Calculated properties

hexagonal gallium nitride, nearest-neighbor Mn_Ga–Zn_Ga pair, charge -1, spin 2, about Cs symmetry, nucleus: Ga with 4 N at 1.92 to 1.95 Å, 3.2 Å from the atom with the most spin, mean of 2 alike by r2SCAN on HSE06 geometries => ⁶⁹Ga quadrupole coupling constant -4.20 MHz, spin-up minus spin-down electron count in the atom's Voronoi cell 0.013 electrons